G0W0 from r2SCAN run on lithium niobate-type magnesium titanium trioxide finished: computed least direct gap by G0W0 with spin-orbit coupling = 5.85 eV, computed excess of the least direct gap over the band gap by G0W0 with spin-orbit coupling = 0.18 eV
G0W0 from r2SCAN (with r2SCAN's spin-orbit coupling added) run on KSe2Ta [P6_3/mmc] finished: computed least direct gap by G0W0 with spin-orbit coupling = 1.39 eV, computed excess of the least direct gap over the band gap by G0W0 with spin-orbit coupling = 0.30 eV
G0W0 from r2SCAN (with r2SCAN's spin-orbit coupling added) run on OsSbSe [P2_1/c] finished: computed least direct gap by G0W0 with spin-orbit coupling = 1.53 eV, computed excess of the least direct gap over the band gap by G0W0 with spin-orbit coupling = 0.17 eV
G0W0 from r2SCAN (with r2SCAN's spin-orbit coupling added) run on wurtz-kesterite Ag2S4SiZn finished: computed least direct gap by G0W0 with spin-orbit coupling = 3.19 eV, computed excess of the least direct gap over the band gap by G0W0 with spin-orbit coupling = 0.10 eV
G0W0 from r2SCAN (with r2SCAN's spin-orbit coupling added) run on As4TeSe5 [Cm] finished: computed least direct gap by G0W0 with spin-orbit coupling = 1.06 eV, computed excess of the least direct gap over the band gap by G0W0 with spin-orbit coupling = 0.11 eV
G0W0 from r2SCAN (with r2SCAN's spin-orbit coupling added) run on Ba3O19V6 [P1] finished: computed least direct gap by G0W0 with spin-orbit coupling = 4.06 eV, computed excess of the least direct gap over the band gap by G0W0 with spin-orbit coupling = 0.00 eV
G0W0 from r2SCAN (with r2SCAN's spin-orbit coupling added) run on K2ZrO3 [Pnma] finished: computed least direct gap by G0W0 with spin-orbit coupling = 6.10 eV, computed excess of the least direct gap over the band gap by G0W0 with spin-orbit coupling = 0.00 eV